Calculated properties

Within hybrid DFT (HSE06), Pt substituting for Fe (next to 8 Fe) in Fe3Ge (Fm-3m) (16.7% Pt) is found to have a mean density of states in a window of roughly ±0.4 eV centred on EF of 0.343 states/eV per atom, a spin polarization P close to the Fermi level of -36.78 %, a M_tot per cell of 14.99 μB and a largest local magnetic moment (spin contribution) of 3.220 μB.
In3Rh2Sc3 (P-62m, No. 189) was studied in DFT (r2SCAN), where its mean density of states in a window of roughly ±0.4 eV centred on EF equals 0.583 states/eV per atom.
Al3CuFe2 (P4/mmm, No. 123) was studied in DFT (r2SCAN), where its mean density of states in a window of roughly ±0.4 eV centred on EF equals 0.749 states/eV per atom, its spin polarization P close to the Fermi level equals -50.51 % and its largest local magnetic moment (spin contribution) equals 1.682 μB.
A neutral As-on-Sb antisite (site 1 of 3) in ordered In0.75Al0.25As0.25Sb0.75 (P3m1, No. 156) (32 atoms per supercell) was studied in DFT-PBEsol, where its mean density of states in a window of roughly ±0.4 eV centred on EF equals 0.068 states/eV per atom.
Within r2SCAN+D3(BJ), Ge3Si2C (P3m1, No. 156) is found to have a mean density of states in a window of roughly ±0.4 eV centred on EF of 0.090 states/eV per atom.
Within r2SCAN+D3(BJ), Mg at the Pt position in sudovikovite (platinum(IV) selenide) (on 1 of 9 sublattice sites) is found to have a mean density of states in a window of roughly ±0.4 eV centred on EF of 0.257 states/eV per atom.
Within hybrid DFT (HSE06), a neutral La vacancy in BaLaTe2 (P4/mmm) (32-atom cell) (remark: doubtful) is found to have a mean density of states in a window of roughly ±0.4 eV centred on EF of 0.269 states/eV per atom.
Within r2SCAN+SOC, the (001) surface of IrCa4 (I4_1/amd, No. 141) (4.0 Å thick) is found to have a mean density of states in a window of roughly ±0.4 eV centred on EF of 0.646 states/eV per atom.